{"formula": "V2Mo3Cr4", "sg": "P-3m1", "xc": "SCAN+rVV10", "remark": "doubtful: it includes the strain energy of another functional's geometry", "ΔEf [eV atom⁻¹]": 0.06}
{"formula": "YNbO4", "sg": "P2/c", "xc": "r²SCAN", "ΔEf [eV atom⁻¹]": -3.47}
{"formula": "HfRhNiZn", "sg": "I-4m2", "xc": "AM05", "remark": "doubtful: it includes the strain energy of another functional's geometry", "ΔEf [eV atom⁻¹]": -0.60}
{"formula": "InBiO2", "sg": "R-3m", "xc": "HSE", "remark": "doubtful: it includes the strain energy of another functional's geometry", "ΔEf [eV atom⁻¹]": -1.17}
{"formula": "Sc2Rh4ZnSn", "sg": "R-3m", "xc": "HSE", "remark": "doubtful: it includes the strain energy of another functional's geometry", "ΔEf [eV atom⁻¹]": -1.11}
{"formula": "WRh3Al2", "sg": "P4/mmm", "xc": "vdW-DF-cx", "remark": "doubtful: it includes the strain energy of another functional's geometry", "ΔEf [eV atom⁻¹]": -0.72}
{"formula": "Mo2WVSe5Te3", "sg": "Pm", "xc": "r²SCAN-L", "remark": "doubtful: it includes the strain energy of another functional's geometry", "ΔEf [eV atom⁻¹]": -0.50}
{"formula": "Ta3SiGe4", "sg": "P-43m", "xc": "GGA-PBEsol", "ΔEf [eV atom⁻¹]": 0.93}
{"formula": "TaV3Co2", "sg": "Fmm2", "xc": "GGA-PBEsol", "ΔEf [eV atom⁻¹]": -0.12}
{"formula": "CsS3", "sg": "P-1", "xc": "DFT-LDA", "remark": "doubtful: it includes the strain energy of another functional's geometry", "ΔEf [eV atom⁻¹]": -0.67}
{"formula": "TaCo2In", "sg": "Fm-3m", "xc": "DFT-LDA", "remark": "doubtful: it includes the strain energy of another functional's geometry", "ΔEf [eV atom⁻¹]": -0.12}
{"formula": "Sc5GaTe4", "sg": "I4/m", "xc": "MACE-MPA-0 (machine-learned potential)", "ΔEf [eV atom⁻¹]": -1.06}
{"formula": "V2Fe", "sg": "P-3m1", "xc": "BEEF-vdW", "remark": "doubtful: it includes the strain energy of another functional's geometry", "ΔEf [eV atom⁻¹]": -0.14}
{"formula": "MgIrP", "sg": "Pnma", "xc": "DFT-LDA", "remark": "doubtful: it includes the strain energy of another functional's geometry", "ΔEf [eV atom⁻¹]": -0.66}
{"formula": "MgHgZn2Te2Se2", "sg": "P1", "xc": "DFT-LDA", "ΔEf [eV atom⁻¹]": -0.55}
{"formula": "Ag2Cu3In", "sg": "Cm", "xc": "N12", "remark": "doubtful: it includes the strain energy of another functional's geometry", "ΔEf [eV atom⁻¹]": 0.04}